First-principles data

At the harmonic transition-state theory on RPBE//rev-vdW-DF2 level, the conversion of adsorbed Cp to adsorbed CHCHCHCHCH on Cu(111) shows a log10 of the forward rate constant in s⁻¹ (200 °C) of -9.0, a log10 of the forward rate constant in s⁻¹ (300 °C) of -5.3, a log10 of the forward rate constant in s⁻¹ (400 °C) of -2.7 and a log10 of the backward rate constant in s⁻¹ (300 °C) of 8.9. According to TASK on r2SCAN geometries, ZnSe (F-43m) with P on 3.12% of the Se sites (6.9×10²⁰ cm⁻³) (periodic array of neutral dopants, at the undoped r2SCAN lattice, no spin-orbit coupling) (remark: not checked against measurements) has a band velocity relative to the undoped band's (corrected for the array's band folding, at the Fermi surface) of 0.97, a spectral weight kept by the unfolded band (at the Fermi surface) of 76 %, a share of the band on P (at the Fermi surface) of 12 % and a share of the band on the replaced atom before doping (at the Fermi surface) of 2.4 %. According to harmonic transition-state theory on optB88-vdW//rev-vdW-DF2, the reaction MoH2Cp2* + O* → MoH2(cyclo[CCHCHCHCH])(Cp)* + OH* on Mo(110) precovered with 6.8 O per nm² (slab cell with a surface area of 1.75 nm²) (remark: the same calculation in rev-vdW-DF2 missed its lab check on clean surfaces' barriers; an adsorbate's ring lies on the surface, and has nearly left its metal; may be too fast, as any rise to the separated fragments isn't counted) has a log10 of the forward rate constant in s⁻¹ (200 °C, per site at unit coverages) of -2.8, a log10 of the forward rate constant in s⁻¹ (300 °C, per site at unit coverages) of 0.0 and a log10 of the forward rate constant in s⁻¹ (400 °C, per site at unit coverages) of 1.9. According to HSE06 ΔSCF on r2SCAN+rVV10 geometries, a surface Ga atom (bonded to 5 O; 4.8 Å below the adsorbate-free surface's top heavy atom) beside the adsorbed product of the step O-H* + O-Ta(NMe2)4* → (O)2Ta(NMe2)3* + HNMe2 (earlier: Ta(NMe2)5 binds at O-H and loses NMe2 as HNMe2) on a-InGaZnO<sub>4</sub> with OH coverage of 6.9 nm⁻² (adsorbed at an areal density of 0.86/nm²) (remark: its lab check passed, but had no case like this; one small patch, and a learned potential made the glass; the surface is metastable, as it has a lower form; its calibration, in a metal, may not carry over; the product may have lower forms) has a core-level Ga 2p3/2 binding energy (from the vacuum level of the adsorbate-free surface, calibrated to one measured line) of 1121.89 eV. At the HSE06 (relaxed in HSE06) + transition-state theory with r2SCAN prefactors level, O-vacancy defect in a-In-Ga-Zn-O of metal composition In:Ga:Zn = 3:1:2 (atomic) (168-atom supercell, sample 5) (remark: a learned potential made the glass; not checked against measurements; the highest saddle's energy is only estimated) shows a log10 of the defect's diffusivity in cm²/s (charge +2, at 100 °C) of -15.6, a log10 of the defect's diffusivity in cm²/s (charge +2, at 200 °C) of -12.5 and a log10 of the defect's diffusivity in cm²/s (charge +2, at 300 °C) of -10.5. At the HSE06 ΔSCF level, an In atom (bonded to 5 O at 2.07 to 2.33 Å; 2.9 Å from the defect's centre; 2.2 Å into the amorphous InGa3Zn2O8 from the interface) at a Ga vacancy with added 2 H (charge -1; 2.9 Å into the amorphous InGa3Zn2O8 from the interface) in a stack of a-HfO<sub>2</sub> on a-InGa<sub>3</sub>Zn<sub>2</sub>O<sub>8</sub> (remark: atoms' shifts narrowly missed their lab check; one small model of the interface; includes a wider rearrangement of the stack) shows a core-level In 3d binding-energy shift (relative to the same atom without the defect) of -0.07 eV. At the RPBE//rev-vdW-DF2 level, H adatom on Al-terminated RuAl(100) at an H precoverage of 16.1 nm⁻² (slab cell with a surface area of 1.61 nm²) (remark: the same calculation in rev-vdW-DF2 missed its lab check on clean surfaces; the layer rearranges into a higher form than its reference, and a lower one may exist; the clean surface's cell may differ in width) shows a change in adsorption energy from the clean surface (positive if weaker) of 0.00 eV. According to LDA on r2SCAN+rVV10 geometries, a freestanding (111)-oriented ZrO<sub>2</sub> thin film 6 cation layers thick, cut from the ferroelectric orthorhombic Pca2_1 phase (P ∥ c, 1 × (OH⁻ at +P, H⁺ at −P), 2 Gd_Zr + 1 V_O per 46 Å² cell, dopants in the −P surface cation layer) (remark: not checked against measurements; includes a lasting rearrangement of the host; sensitive to the arrangement of H) has a change on doping in the vacuum-level step (polarization's positive face minus polarization's negative face) of 0.68 eV. According to ωB97M-V//ωB97X-D3(BJ), the gas-phase dissociative ionization e⁻ + CoCp(vtms) → Co(vtms) + Cp⁺ + 2 e⁻ (vtms: vinyltrimethylsilane) (remark: not checked against measurements; a ground state's spin is unsure; spin-contaminated) has a thermochemical threshold energy at 0 K of 12.38 eV. At the rev-vdW-DF2 level, an ordered monolayer of the thiol C11H22S (R-SH → RS* + ½ H2, R = undec-10-enyl) on clean TiN(100) (molecules packed at 3.74 per nm², 1 to a cell) (remark: this kind of calculation missed its lab check) shows a monolayer thickness (from the uncoated surface's top atom to the molecules', not counting H) of 10.9 Å. At the optB88-vdW//rev-vdW-DF2 level, CHCHCC(ads) → C<sub>2</sub>H<sub>2</sub>(ads) + C2(ads) on η2-phase CuAl(001), Al/Cu-terminated, Miller indices referred to axes b < c < a (remark: not checked against measurements) shows a reaction energy (each species adsorbed separately) of 0.37 eV. According to rev-vdW-DF2, the band of the Mo-C stretch of C bonded to Mo and O (one mode per cell) at the reacting site after the step Mo(CO)6 → Mo(CO)5* + CO on α-cristobalite SiO<sub>2</sub>(101) surface with 4.9 single silanol groups per nm² (1.6 nm² per periodic cell) (remark: such values missed their lab check in r2SCAN+rVV10; the product may have lower forms) has a harmonic wavenumber of 476 cm-1. At the rev-vdW-DF2 level, a bilayer of α-In2Se3-type Al2Te3 (fourfold side down) sliding from AbBcA BaAcB to AbBcA CbBaC stacking (stacking written from the bottom layer up, anion sites capitalized) (remark: not checked against measurements; rough, as the gap is nearly or fully closed; sensitive to the choice of valence shells) shows an interlayer binding energy (in AbBcA BaAcB stacking) of 17.20 meV/Å² and a peak interlayer shear stress (out of AbBcA BaAcB stacking) of 293 MPa. According to r2SCAN+rVV10 on rescaled r2SCAN geometries, sulfur trapped by the silicon vacancy in orthorhombic iridium monosilicide (#62) (S coordinated by 6 Ir and 2 Si, vacancy formation energy included, S from H<sub>2</sub>S releasing H<sub>2</sub>, removed Si referenced to elemental Si) (remark: not checked against measurements) has a solution energy (without zero-point energy) of 1.94 eV and a solution energy (with zero-point energy from r2SCAN) of 1.85 eV. According to PBEsol on HSE06 geometries, an indium–nitrogen defect pair (In<sub>Ge</sub>–N<sub>Ge</sub>) in germanium (at the measured lattice, charge -1, spin 1/2, about C3v symmetry, nucleus: Ge with 4 Ge at 2.45 to 2.46 Å, 9.72 Å from the atom with the most spin, mean of 3 alike) (remark: the cell is far too small for this state; sensitive to the k-mesh; rough, as it's sensitive to the k-mesh; the isotropic part lacks core polarization) has an isotropic ⁷³Ge hyperfine coupling a of -8.66 MHz and an axial ⁷³Ge hyperfine coupling b (A∥ = a + 2b) of -0.14 MHz. At the r²SCAN level, an aluminum–strontium defect pair (Al<sub>Hf</sub>–Sr<sub>Hf</sub>) in monoclinic hafnium oxide (#14) (charge state -3) shows a Bader charge of O (one atom 1.0 Å from the defect's centre) of -1.44 e, a Bader charge of O (one atom 2.1 Å from the defect's centre) of -1.39 e, a Bader charge of O (one atom 2.3 Å from the defect's centre) of -1.41 e, a Bader charge of O (one atom 2.6 Å from the defect's centre) of -1.35 e, a Bader charge of Hf (one atom 2.9 Å from the defect's centre) of 2.61 e and a Bader charge of Hf (one atom 3.0 Å from the defect's centre) of 2.63 e. According to r²SCAN, the 12 O atoms (those within 4 Å of the defect) at an O vacancy (charge +2; the missing O was bonded to 2 In and 1 Zn; nearest metals Zn at 1.9 Å, In at 1.9 Å, In at 2.3 Å, In at 3.1 Å and In at 3.2 Å) in amorphous multicomponent oxide with In, Ga and Zn cations in a mole ratio of 4:1:1 (remark: not checked against measurements; a learned potential made the glass; without the cell's charged background, about 0.2 eV higher per unit of positive charge) has a mean initial-state O 1s binding-energy shift (relative to the same atoms without the defect) of 0.06 eV. At the binary-encounter-Bethe (BEB) theory on Hartree-Fock orbitals with an ωB97M-V threshold level, gaseous NH (name: imidogen) (remark: not checked against measurements) shows a total electron-impact ionization cross section at 15 eV of 0.107 Å², a total electron-impact ionization cross section at 20 eV of 0.554 Å² and a total electron-impact ionization cross section at 30 eV of 1.22 Å². At the r2SCAN+rVV10//rev-vdW-DF2 level, the HCOOH* fragmentation step giving HCO* + OH* on an Pt(111) slab (remark: not checked against measurements) shows a reaction energy (each species adsorbed separately) of 0.58 eV. According to DD-r2SCAN, As on In's site in zinc-blende InP (F-43m) (net spin 1 μB at charge +1 and 0 μB at charge 0) (remark: such values missed their lab check) has a relaxation energy (charge +1, from the geometry of charge 0) of 0.18 eV, a Huang Rhys factor (charge +1, from the geometry of charge 0) of 7.8, an effective phonon energy (charge +1, along the +1/0 configuration coordinate) of 22 meV, a relaxation energy (charge 0, from the geometry of charge +1) of 0.19 eV, a Huang Rhys factor (charge 0, from the geometry of charge +1) of 8.0 and an effective phonon energy (charge 0, along the +1/0 configuration coordinate) of 22 meV. At the HSE level, F on O's site next to Li on Be's site in wurtzite BeO (P63mc) (in its lowest form at each charge) (remark: not checked against measurements) shows a change in formation energy at a hydrostatic volume change of -1.5% (charge 0) of 110 meV, a change in formation energy at a hydrostatic volume change of +1.5% (charge 0) of -112 meV, a change in formation energy at -2% biaxial strain in the (001) plane (charge 0) of 239 meV, a change in formation energy at +2% biaxial strain in the (001) plane (charge 0) of -270 meV, a change in formation energy at -1% strain under uniaxial stress along [100] in the most favourable orientation (charge 0) of 43 meV and a change in formation energy at +1% strain under uniaxial stress along [100] in the most favourable orientation (charge 0) of -57 meV. At the HISS level, N_O near the a-Al<sub>2</sub>O<sub>3</sub>/a-InGaZnO<sub>4</sub> interface (site in the amorphous InGaZnO<sub>4</sub> film, 1.8 Å off interface 2, bonds to 2 indium and 2 zinc) (remark: one site in one model; a metastable level in HSE06; includes a wider rearrangement of the stack; not converged with the cell's size; the same calculation in HSE06 missed its lab check) shows a transition level above valence band of amorphous InGaZnO4 (+2/+1) of 2.07 eV. According to PW6B95-D3(BJ)//ωB97X-D3(BJ), the gas-phase ligand exchange BBr3 + Al(N(CH3)2)3 → BBr2N(CH3)2 + Al(N(CH3)2)2Br (remark: not checked against measurements) has a reaction enthalpy at 298 K of -161.5 kJ/mol. At the HSE level, a scandium–yttrium defect pair (Sc<sub>Al</sub>–Y<sub>Al</sub>) in aluminum nitride (charge -1, spin 1/2, about C1 symmetry, nucleus: N with 4 Al at 1.87 to 1.93 Å, 3.62 Å from the atom with the most spin) shows a principal ¹⁴N hyperfine value (smallest in size) of 14.1 MHz, a principal ¹⁴N hyperfine value (middle in size) of 14.2 MHz, a principal ¹⁴N hyperfine value (largest in size) of 16.7 MHz and a core-polarization part of the isotropic ¹⁴N hyperfine coupling of -0.46 MHz. At the PBEsol on HSE06 geometries level, calcium incorporated on the tin sublattice in rutile tin dioxide (#136) (charge 0, spin 1, about C2v symmetry, nucleus: Ca with 6 O at 2.17 to 2.38 Å, part of the defect, 2.38 Å from the atom with the most spin) (remark: the isotropic part lacks core polarization) shows an isotropic ⁴³Ca hyperfine coupling a of 1.68 MHz and an axial ⁴³Ca hyperfine coupling b (A∥ = a + 2b) of 0.05 MHz. According to rev-vdW-DF2, the reaction CH4* → CH3* + H* on Si-terminated NiSi2(111) precovered with 5.2 CH3 per nm² (1.15 nm² cell) (remark: this method missed its lab check on clean surfaces' barriers) has an activation barrier from the adsorbed reactant of 1.73 eV, a reverse activation barrier from the separately adsorbed products of 1.80 eV, an energy of the transition state relative to the gas-phase reactant of 1.57 eV and an energy of the transition state less that on the clean surface, both relative to the gas of 0.07 eV. According to harmonic transition-state theory on rev-vdW-DF2, the reaction O2* → 2 O* on Ru(0001) precovered with 5.9 Cl per nm² (1.02 nm² cell) (remark: this method missed its lab check on clean surfaces' barriers; any barrier to entering the layer is left out) has a log10 of the reaction probability per collision from the gas (300 °C, if the layer doesn't block it) of 0.0. At the RPBE//r2SCAN+rVV10 level, the ligand transfer F* + SOCl2 → Cl* + SOFCl, which hands Cl to a top Zr atom (originally bonded to 6 F) on β-phase ZrF<sub>4</sub>(100) (1.54 nm² slab cell) (remark: not checked against measurements) shows an adsorption energy before reaction (negative if bound) of 0.33 eV, a reaction energy (from the separated reactants to the separated products) of 0.40 eV, a reaction energy (from the separated reactants to the adsorbed products, before desorption) of 1.02 eV and a desorption energy of the gaseous product of -0.61 eV. At the HSE06 on r2SCAN geometries level, an H atom (neighbours Ga at 1.62 Å (which has 4 O), Ga at 1.90 Å (5 O); nearest O at 2.44 and 2.44 Å) at interstitial H (charge -1; as H on metal; nearest metals Ga at 1.6 Å, Ga at 1.9 Å, Ga at 2.9 Å, Ga at 3.0 Å and Ga at 3.4 Å) in amorphous form of Ga<sub>2</sub>O<sub>3</sub> (remark: such values missed their lab check, which had only other elements; a learned potential made the glass; usually not the lowest form at this charge; includes a lasting rearrangement of the glass) shows a quadrupole coupling C_Q of ²H of 0.085 MHz and a field-gradient asymmetry η of 0.11. At the HSE06 on r2SCAN geometries level, substitutional Si on the As site at the Ga core of the vacancy Frank partial in cubic gallium arsenide (#216) (1/3⟨111⟩ partial dislocation, line along ⟨110⟩, fault in the (111) plane, core configuration of lowest energy found, periodic images of the defect 16.0 Å apart along the line) (remark: the same calculation in r2SCAN missed its lab check in Si; includes the potential of a charged line, which depends on the cell) shows a binding energy to the dislocation (positive if they attract, charge -1) of 0.27 eV. At the PBE0-D3(BJ)//ωB97X-D3(BJ) level, the gas-phase dissociative electron attachment e⁻ + MgCp(SiMe3) → Mg(SiMe3)⁻ + Cp (remark: not checked against measurements) shows a thermochemical threshold energy at 0 K of 2.63 eV. According to DD-PBE0 on HSE06 geometries, a zirconium–hydrogen defect pair (Zr<sub>Al</sub>–H<sub>i</sub>) in alpha-alumina (#167) (charge -2, spin 1, about C3 symmetry, nucleus: Al with 6 O at 1.84 to 1.98 Å, 4.77 Å from the atom with the most spin, mean of 3 alike) (remark: the isotropic part lacks core polarization) has an isotropic ²⁷Al hyperfine coupling a of 4.16 MHz and an axial ²⁷Al hyperfine coupling b (A∥ = a + 2b) of 0.27 MHz.